First-principles data

| crystal | symmetry | functional | result |
|---|---|---|---|
| Ag1 Ca1 F6 | P-1 | r²SCAN | site-averaged Ag spin moment (incl. induced contributions) 1 μ_B |
| CuSeO3 (copper selenite) | P21/m | r2SCAN+rVV10 shifted to the HSE06 gap | n (λ = 589 nm, E nearly ⊥ bc) 1.96; refractive index n for 589 nm light polarised at 5° to the c axis 1.97; refractive index n_b at 589 nm 2.05 |
| Sc2Mg2AuHgZn2 | P-4m2 | r²SCAN | volume 18 Å³/atom |
| Ba2AgZn2 | C2/m | r²SCAN | average partial charge on barium by Bader partitioning 1.11 e; average partial charge on silver by Bader partitioning -0.88 e; average partial charge on zinc by Bader partitioning -0.67 e |
| Al3 Mn1 Pt4 Y2 | P-4m2 | r²SCAN | Al 3p orbital occupancy per atom 2.3; centroid of the occupied Al 3p PDOS (E_F = 0) -3.52 eV |
| Ba5 Hg1 | C2/m | r²SCAN | volume 56 Å³/atom |
| Ga12 Pt7 Sr2 | P-6 | r²SCAN | density of states at the Fermi level 0.27 per eV per atom |
| Nb15MoO41 | C2 | r²SCAN | shortest Mo–O bond length 1.76 Å; shortest Nb–O bond length 1.79 Å |
| Al1 La2 Mg1 N1 | P4/mmm | r²SCAN | Re(ε) at 633 nm 2.3; ε_2 at 633 nm 19 |
| Mn3Pd4Cu | Fmmm | r²SCAN | plasma frequency ω_p 3.76 eV; rms band velocity at the Fermi level 5.82 ×10⁵ m/s; product of resistivity and mean free path 21.6 ×10⁻¹⁶ Ω m²; ħω_p,min 3.63 eV; maximum plasma frequency 3.99 eV; ρ × λ (best axis) 20.1 ×10⁻¹⁶ Ω m² |
| Co4 La3 Sn4 | C2/m | r²SCAN | Sn 5s orbital occupancy per atom 1.4; centroid of the occupied Sn 5s PDOS (E_F = 0) -7.67 eV; Sn 5p orbital occupancy per atom 3.1; centroid of the occupied Sn 5p PDOS (E_F = 0) -2.42 eV |
| FeTaO4 (iron(III) tantalate) | Cmm2 | r2SCAN+U | electron density-of-states effective mass 4.4 mₑ; effective DOS N_c (T = 300 K) 2.3e+20 per cm³; gap to the next-higher conduction band in the same spin channel 0.02 eV; opposite-spin CB edge relative to the overall CB minimum 0.29 eV; hole effective mass 1.5 mₑ; hole DOS effective mass 3.3 mₑ |
| Au1 Cu1 La2 Rh1 | P21/m | r²SCAN | elastic modulus c46 0.6 GPa |
| Li1 Mo1 O8 Sb2 | Cmmm | r2SCAN+U | mean Bader atomic volume of lithium 3.1 Å³; mean Bader atomic volume of molybdenum 9.3 Å³; mean Bader atomic volume of antimony 9.1 Å³; mean Bader atomic volume of oxygen 13.1 Å³ |
| B14 Ca1 Mg1 | Imma | r²SCAN | volume 8 Å³/atom |
| K2 O6 Pt1 Rh2 | C2/m | r²SCAN | electronic band gap at the r2SCAN level without SOC 1.74 eV |